Simulation summary

Calculations on Ru4NiGe5 [C2/m, No. 12] with hybrid DFT (HSE06) yield a computed bandgap of 0.00 eV.

With MS0, we obtain for WRu2Ni3Al4 [P4mm, No. 99] (uniaxial ε_[110] = +3%, ε⊥ = 0) a computed bandgap of 0.00 eV.

Calculations on AgAu4PdSn2 [Pm, No. 6] (Pm atomic arrangement with 56% mixed pairs) with DFT (r2SCAN) yield a computed bandgap of 0.00 eV.

With DFT (LDA), we obtain for a sheet of InS a computed bandgap of 1.95 eV.

With hybrid DFT (HSE06), we obtain for TiNiO3 [R3c] (remark: not the ground state) a computed bandgap of 3.69 eV.

With vdW-DF3-opt2, we obtain for HfSe [Cmcm, No. 63] a computed bandgap of 0.00 eV.

Calculations on SnC6Si [Amm2] (+2% uniaxial strain along [010], other dimensions held) with r2SCAN+rVV10 yield a computed bandgap of 0.00 eV.

Calculations on Hf3PtS2Se6 [P2/m] (-0.5% uniaxial strain along [010]) with HSE06+D3 yield a computed bandgap of 0.87 eV.